Calculated properties

[r2SCAN0] rhombohedral Ga8NAs7 (space group R3) (remark: doubtful: the run may have ended in a false, metastable or unconverged electronic or spin state): calculated energy band gap = 0.6 eV